Calculated properties

TlLiO2 (I41/amd) / DFT-HSE06 / calculated minimum vertical gap between the valence and conduction bands: 2.50 eV
Al3PS3 (Pmm2) / DFT-HSE06 / calculated minimum vertical gap between the valence and conduction bands: 2.71 eV / mass density: 2.28 g/cc / E_hull (compound itself excluded from the hull): 21 meV atom⁻¹
TaCu2TlS4 (Ama2) / DFT-HSE06 / calculated minimum vertical gap between the valence and conduction bands: 2.56 eV
AgLi3Te4 (Pnma) / DFT-HSE06 / calculated minimum vertical gap between the valence and conduction bands: 1.73 eV
WLu2O3F6 (P3c1) / DFT-HSE06 / calculated minimum vertical gap between the valence and conduction bands: 5.78 eV
TiIn2OF4 (Pnma) / DFT-HSE06 / calculated minimum vertical gap between the valence and conduction bands: 2.57 eV
ZnSr2Si2O7 (P-421m) / DFT-r2SCAN / calculated minimum vertical gap between the valence and conduction bands: 4.93 eV
ScBiO2S (P3m1) / DFT-HSE06 / calculated minimum vertical gap between the valence and conduction bands: 3.51 eV